monoclinic ordered In0.25Ga0.75N in Cm, no. 8, native N interstitial (N_{i}) by r²SCAN with HSE06 band edges => transition level above valence band (+3/+2) 0.12 eV, transition level below conduction band (+3/+2) 2.06 eV, transition level above valence band (+2/+1) 0.38 eV
K2AmTeO6 in Fm-3m by DFT-r2SCAN => electrons per atom (filled shells, Te 5s) 0.7, band centre from the valence band top (filled shells, Te 5s) -9.53 eV, electrons per atom (filled shells, Te 5p) 1.2, band centre from the valence band top (filled shells, Te 5p) -5.66 eV, electrons per atom (filled shells, O 2p) 4.9, band centre from the valence band top (filled shells, O 2p) -2.55 eV
interface between Sb(0001) and LiTaO3(11−20) by r²SCAN+rVV10 with HSE06 band edges => electron barrier 2.21 eV
tetragonal Ag2Eu3 in P4/mbm, no. 127 by r²SCAN+U => Curie Weiss temperature 107 K
cubic Ir7Ti4Si6 in Im-3m, no. 229 by DFT-r2SCAN => field gradient Vzz (Si) 0.07 ×10²¹ V/m², field gradient's asymmetry (Si) 0.00
trigonal Ca2BaSb2 in P-3m1, no. 164 by r²SCAN with spin–orbit coupling (remark: The undoped crystal's own electrons and holes change the coefficient by 10 μV/K or more up to 10¹⁸ per cm³ at 900 K, and the second set's often at heavier doping and lower temperature too. Those values hang on the gap, and on giving electrons and holes the same relaxation time. r2SCAN usually makes a gap too narrow. HSE06 gives these bands a gap of 1.62 eV) => undoped conductivity over relaxation time (600 K) 9.6e-06 ×10¹⁸ per Ω m s
tetragonal Sn3IrNi4La2 in P-4m2, no. 115, 193Ir Mössbauer resonance by DFT-r2SCAN => quadrupole splitting (Ir) 0.45 mm/s, field gradient Vzz (Ir) 2.90 ×10²¹ V/m², field gradient's asymmetry (Ir) 0.00
amorphous W71Ni29 by DFT-r2SCAN (remark: a learned potential made the glass) => Young's modulus 181.659 GPa
cubic OsNiNpU in F-43m, no. 216, 189Os Mössbauer resonance by DFT-r2SCAN => quadrupole coupling (Os) 0.20 mm/s, field gradient Vzz (Os) 0.28 ×10²¹ V/m², field gradient's asymmetry (Os) 0.00
Cs2AuF4 in P4/mmm by DFT-r2SCAN => field gradient Vzz (Au) 23.2 ×10²¹ V/m², field gradient's asymmetry (Au) 0.00
trigonal CsTa3O12Se2 in P-3m1, no. 164, W-on-Ta substitution (WTa), 2d (1/3, 2/3, z) with z = 0.3 by r²SCAN with HSE06 band edges => zero phonon line (hole capture at charge -2) 3.01 eV, relaxation energy (hole capture at charge -2) 1.39 eV, mean phonon energy (hole capture at charge -2) 55 meV, classical barrier to nonradiative capture (hole capture at charge -2) 0.47 eV, emission peak if radiative (hole capture at charge -2) 1.62 eV, emission width at 300 K (hole capture at charge -2) 0.73 eV
monoclinic Cu2P7 in C2/m, no. 12, n-type carriers by r²SCAN with spin–orbit coupling (remark: The undoped crystal's own electrons and holes change the coefficient by 10 μV/K or more up to 10¹⁹ per cm³ at 900 K, and the second set's often at heavier doping and lower temperature too. Those values hang on the gap, and on giving electrons and holes the same relaxation time. r2SCAN usually makes a gap too narrow) => Seebeck coefficient at 300 K (doping 1e+21 per cm³) -40 μV/K
triclinic Rb4CmF10 in P-1, no. 2 by DFT-r2SCAN => net moment 4 μB per formula unit
tetragonal strontium magnesium molybdate, Nb-on-Mo substitution (NbMo), in the growth environment that most promotes this defect by r²SCAN with HSE06 band edges => formation energy with Fermi level in mid gap 0.43 eV
cubic AlVMn2 in Fm-3m, no. 225, neutral vacancy on the Al sublattice (v_{Al}), Al-rich by DFT-r2SCAN (remark: ends as V on Al's site beside a vacancy of V) => change of net moment 0.6 μB
orthorhombic NiCoCa in Imma, no. 74 by r²SCAN with spin–orbit coupling => orbital moments (spins along b, Ni) 0.041 μB, orbital moments (spins along b, Co) 0.092 μB
trigonal Ca2Sr7 in P-31m, no. 162 by DFT-r2SCAN => states at the Fermi level per eV per atom of its element (Sr 4d) 0.33, states at the Fermi level per eV per atom of its element (Ca 3d) 0.20
KGaP4O12 in C2/m, at 300 K by DFT-r2SCAN => median speed (heat carriers along the best direction) 2.2 km/s, median lifetime (heat carriers along the best direction) 2.6 ps
tetragonal Al2Pt2NiCoTi2 in P-4m2, no. 115 by r²SCAN with spin–orbit coupling => orbital moments (spins along a, Co) 0.039 μB, orbital moments (spins along b, Ti) -0.007 μB, orbital moments (spins along b, Co) 0.036 μB
hexagonal InAuS2 in P6_3/mmc, no. 194 by DFT-r2SCAN => field gradient Vzz (Au) -49.9 ×10²¹ V/m², field gradient's asymmetry (Au) 0.00, quadrupole coupling size (Au) 660 MHz, highest NQR line (Au) 330 MHz
tetragonal PtRh2Ru in P4/mmm, no. 123 by DFT-r2SCAN => field gradient Vzz (Pt) 5.42 ×10²¹ V/m², field gradient's asymmetry (Pt) 0.00
orthorhombic IrTi3N in Cmcm, no. 63 by DFT-r2SCAN => field gradient Vzz (Ir) -18.0 ×10²¹ V/m², field gradient's asymmetry (Ir) 0.78, quadrupole coupling size (Ir) 356 MHz, highest NQR line (Ir) 195 MHz
MnN in P63/mmc by DFT-r2SCAN => band centre from the Fermi level (filled shells, Mn 3d) -3.58 eV, electrons per atom (filled shells, N 2p) 4.4, band centre from the Fermi level (filled shells, N 2p) -4.81 eV
Mg3V2O8 in Cmce, neutral O vacancy, site 16g at 0.23 0.12 0.5, O-rich by DFT-r2SCAN => unrelaxed formation energy 5.84 eV